First-principles data

Q: What does PBE0-D3(BJ)/SMD//B3LYP-D4 give for Si–C bond cleavage by HF in the low-k organosilicate cluster model Si(OH)3-CH3 in aqueous solution (microsolvated by 2 extra waters, 1 mol/L etchant, associative route) (remark: this method missed its lab check)?
A: The Gibbs energy of the reactant complex relative to the separated reactants (25 °C) is 18.9 kJ/mol, the Gibbs energy of the first transition state relative to the separated reactants (Si-F forms and 2 H transfers, 25 °C) is 75.5 kJ/mol, the Gibbs energy of the intermediate relative to the separated reactants (adduct, 25 °C) is 68.5 kJ/mol, the Gibbs energy of the second transition state relative to the separated reactants (Si-C breaks and H transfer, 25 °C) is 165.8 kJ/mol and the Gibbs energy of the product complex relative to the separated reactants (25 °C) is -86.9 kJ/mol.